We ran LDA on the (110) surface of Mg2NiAg (space group Fm-3m) (6.7 Å film) (remark: doubtful: it includes the strain energy of another functional's geometry) and found that its specific surface energy is 1.20 J/m^2.